First-principles data

Crystal & Case & Functional & Theoretical smallest direct gap [eV] \\
\hline
SnZnS2 & sheet & HISS & 2.169 \\